According to r2SCAN on HSE06 geometries, a substitutional Fe impurity at the Al site (Fe_Al) in alpha-aluminum oxide [R-3c, No. 167] (charge -2, spin 3/2, about C3 symmetry, nucleus: Al with 6 O at 1.80 to 2.09 Å, 2.76 Å from the atom with the most spin, mean of 3 alike) has a ²⁷Al CQ of -3.05 MHz and a Voronoi atomic spin population ρ of 0.000 electrons.